With HISS, we obtain for nitrogen substituting for oxygen together with added hydrogen near the amorphous HfO2/amorphous In2O3 interface (2.3 Å into the amorphous In2O3 from interface 1) (remark: one site in one model; shallow levels aren't counted; the passivant doesn't stay bonded at the defect; includes a wider rearrangement of the stack; a more oxidized form may be more stable; its depth differs with its charge) a stable charge state at the VBM of amorphous In2O3 of 6 e and a q at EF = E_CBM of amorphous In2O3 of 0.00 e.